HSE06@PBE run on rock salt MgSe (Fm-3m, No. 225) finished: theoretical direct gap Eg,dir = 3.605 eV [experimental value: MgSe (zinc blende, F-43m): band gap 4.05 eV (300 K)]
B3LYP run on Si3Ge2Sn (P3m1, No. 156), +1% biaxial strain in the (0001) plane finished: theoretical direct gap Eg,dir = 1.317 eV